Q: What does DFT (r2SCAN) give for BaAuGa₃ (Cmcm)?
A: The formation energy is -0.6 eV per atom.